Simulation summary

GFN1-xTB (tight binding) run on NaAg4Br5 (C2/m), +0.8% biaxial strain in the (001) plane (remark: doubtful) finished: direction-averaged hole mass mh (harmonic mean) = 1.064 mₑ